DFT results

Crystal & Space group & Case & Theory & ¹⁴N quadrupole coupling constant e²qQ/h [MHz] & ∫(ρ↑ − ρ↓) dV over the atom's Voronoi cell [electrons] \\
\hline
beta-Si3N4 & P63/m & Zn on Si's site, charge -1, spin 1/2, about Cs symmetry, nucleus: N with 3 Si at 1.72 to 1.74 Å, 2.77 Å from the atom with the most spin, mean of 2 alike & r2SCAN on HSE06 geometries & -2.23 & 0.019 \\